[transition-state theory on rev-vdW-DF2//r2SCAN+rVV10] bare W(110), reaction [C6H5O3P]H* + Hf(NMe2)4 → [C6H5O3P]Hf(NMe2)3* + HNMe2 (Hf(NMe2)4 = tetrakis(dimethylamido)hafnium) at a full inhibitor layer of phenylphosphonic acid (bound by PhPO3H2 → PC6H6O3* + ½ H2; 2.0 per nm²), 1.48 nm² cell, gas at 10 Pa (remark: not checked against measurements; an upper limit; with estimated vibrations): log10 of the reaction probability at 250 °C = 0.0
[transition-state theory on HSE06-D3(BJ)//r2SCAN+rVV10] Si(100)-(2×1):OH,H (one pair per dimer, OH confined to one side of the dimer row), reaction Si-H* + MoCl5 → Si-Cl* + MoHCl4 at a full inhibitor layer of (dimethylamino)trimethylsilane (bound by SiMe3(NMe2) + H* → SiC3H9* + C2H7N; 3.4 per nm²), 1.18 nm² periodic slab, gas held at 10 Pa (remark: not checked against measurements; from a constrained structure, not a true saddle; with estimated vibrations): log10 of the reaction probability at 400 °C = -26.3
[transition-state theory on rev-vdW-DF2//r2SCAN+rVV10] bare Ta(110) surface, reaction MoF6 → MoF4* + F* + F*, 1.23 nm² periodic slab, gas held at 10 Pa (remark: this method missed its lab check on sticking probabilities; an upper limit; no saddle was found): log10 of the reaction probability at 250 °C = 0.0
[transition-state theory on optB88-vdW//r2SCAN+rVV10] clean (100)-oriented TiN surface, reaction RuO4 → RuO3* + O* at a full inhibitor layer of 3-hexyne (bound by hexyne → C6H9* + ½ H2; 2.8 per nm²), less one molecule per cell,, 1.78 nm² periodic slab, gas held at 10 Pa (remark: not checked against measurements; from a constrained structure, not a true saddle; its electronic state is in doubt; no saddle was found; with estimated vibrations): log10 of the reaction probability at 250 °C = 0.0
[transition-state theory on r2SCAN+rVV10] amorphous SiO2 with 4.1 OH per nm², reaction [C4H12NSi]* + Ru(cymene)(chd) → [C4H12NSi]Ru(cymene)* + chd (Ru(cymene)(chd) = (1,3-cyclohexadiene)(p-cymene)ruthenium) at a full inhibitor layer of bis(dimethylamino)dimethylsilane (bound by SiMe2(NMe2)2 + H* → SiC4H12N* + C2H7N; 2.1 per nm²), 1.45 nm² cell, gas at 10 Pa (remark: not checked against measurements; no saddle was found; one patch of a glass that a learned potential made; the products lie above the transition state; the slab has a lower form; with estimated vibrations): log10 of the reaction probability at 250 °C = -27.8
[transition-state theory on r2SCAN+rVV10] amorphous MoO3 slab with a surface OH density of 4.1 per nm², modeling the native oxide on molybdenum, reaction O-H* + MoO2Cl2 → O-MoO2Cl* + HCl at a full inhibitor layer of pyridine (bound by pyridine → C5H4N* + H*; 2.0 per nm²), less one molecule per cell,, 1.46 nm² periodic slab, gas held at 10 Pa (remark: not checked against measurements; a lower path may exist; from a constrained structure, not a true saddle; one patch of a glass that a learned potential made; the constraint may raise the top; with estimated vibrations): log10 of the reaction probability at 400 °C = -4.8
[transition-state theory on rev-vdW-DF2//r2SCAN+rVV10] bare Cu(100) surface, reaction Ru(EtCp)2 → C14H17Ru* + H* (by C-H scission; Ru(EtCp)2 = bis(ethylcyclopentadienyl)ruthenium) at a full inhibitor layer of butanethiol (bound by BuSH → C4H9S* + ½ H2; 5.9 per nm²), 1.01 nm² periodic slab, gas held at 10 Pa (remark: not checked against measurements; a surface atom is drawn up, over an unknown barrier; from a constrained structure, not a true saddle; its electronic state is in doubt; with estimated vibrations): log10 of the reaction probability at 250 °C = -40.2
[transition-state theory on r2SCAN+rVV10] wz-CoO(0001) with 5.7 bridging OH nm⁻², as a model of the native oxide on cobalt, reaction OH* + EtOH → OEt* + H2O (EtOH = ethanol), 1.40 nm² periodic slab, gas held at 10 Pa (remark: this method missed its lab check on sticking probabilities; an upper limit; no saddle was found): log10 of the reaction probability at 250 °C = 0.0
[transition-state theory on rev-vdW-DF2//r2SCAN+rVV10] amorphous Al2O3 with 7.2 OH per nm², reaction O-H* + SiH2Cl2 → O-SiH2Cl* + HCl, 1.11 nm² cell, gas at 10 Pa (remark: this method missed its lab check on sticking probabilities; a lower path may exist; an adduct forms first, over the path's highest saddle; one patch of a glass that a learned potential made; other bonds change too; the saddle covers only part of the step; the slab has a lower form): log10 of the reaction probability at 250 °C = -2.7
[transition-state theory on r2SCAN+rVV10] bare TaN(100), cubic phase, distorted, reaction MoO2Cl2 → MoO2Cl* + Cl* at a full inhibitor layer of bis(dimethylamino)dimethylsilane (bound by SiMe2(NMe2)2 → SiC4H12N* + C2H6N*; 1.3 per nm²), 1.54 nm² periodic slab, gas held at 10 Pa (remark: not checked against measurements; from a constrained structure, not a true saddle; its electronic state is in doubt; the ideal slab's distortion is peculiar to this cell; with estimated vibrations): log10 of the reaction probability at 400 °C = 0.0
[transition-state theory on optB88-vdW//r2SCAN+rVV10] bare Mo(110) surface, reaction MoO2Cl2 → MoO2Cl* + Cl* at a full inhibitor layer of 1,3-diisopropylimidazol-2-ylidene (bound by IiPr → C9H15N2* + ½ H2; 2.0 per nm²), less one molecule per cell,, 1.54 nm² periodic slab, gas held at 10 Pa (remark: not checked against measurements; an upper limit; with estimated vibrations): log10 of the reaction probability at 400 °C = 0.0
[transition-state theory on r2SCAN+rVV10] bare C54-TiSi2(001), reaction MoO2Cl2 → MoO2Cl* + Cl* at a full inhibitor layer of bis(dimethylamino)dimethylsilane (bound by SiMe2(NMe2)2 → SiC4H12N* + C2H6N*; 1.3 per nm²), less one molecule per cell,, 1.57 nm² cell, gas at 10 Pa (remark: not checked against measurements; an upper limit; the slab has a lower form; with estimated vibrations): log10 of the reaction probability at 400 °C = 0.0
[transition-state theory on r2SCAN+rVV10] bare a-HfO2, reaction MoO2Cl2 → MoO2Cl* + Cl* at a full inhibitor layer of aniline (bound by aniline → C6H6N* + H*; 1.7 per nm²), less one molecule per cell,, 1.19 nm² periodic slab, gas held at 10 Pa (remark: not checked against measurements; an upper limit; one patch of a glass that a learned potential made; the reference layer relaxed to a lower form; with estimated vibrations): log10 of the reaction probability at 400 °C = 0.0
[transition-state theory on optB88-vdW//r2SCAN+rVV10] bare Ru(0001), reaction [C4H9S]* + TiBr4 → Br* + [C4H9S]TiBr3 at a full inhibitor layer of butanethiol (bound by BuSH → C4H9S* + ½ H2; 5.7 per nm²), less one molecule per cell,, 1.57 nm² cell, gas at 10 Pa (remark: not checked against measurements; from a constrained structure, not a true saddle; the products lie above the transition state; the top may be a constrained point on the way into the layer; with estimated vibrations): log10 of the reaction probability at 400 °C = -4.9
[transition-state theory on optB88-vdW//r2SCAN+rVV10] hydroxyl-covered wurtzite ZnO(0001) (bridging OH coverage 5.6 nm⁻²), reaction [C6H6N]* + MoCl5 → Cl* + [C6H6N]MoCl4 at a full inhibitor layer of aniline (bound by aniline + OH* → C6H6N* + H2O; 4.9 per nm²), less one molecule per cell,, 1.44 nm² periodic slab, gas held at 10 Pa (remark: not checked against measurements; from a constrained structure, not a true saddle; the polar slab has an unscreened field; the reference layer relaxed to a lower form; with estimated vibrations): log10 of the reaction probability at 400 °C = -10.2
[transition-state theory on r2SCAN+rVV10] bare Pt(111) surface, reaction Hf(NMe2)4 → C8H23HfN4* + H* (by C-H scission; Hf(NMe2)4 = tetrakis(dimethylamido)hafnium) at a full inhibitor layer of pyridine (bound by pyridine → C5H4N* + ½ H2; 4.2 per nm²), 1.67 nm² periodic slab, gas held at 10 Pa (remark: not checked against measurements; no saddle was found; the inhibitors move aside, over an unknown barrier; the products lie above the transition state; with estimated vibrations): log10 of the reaction probability at 250 °C = -16.1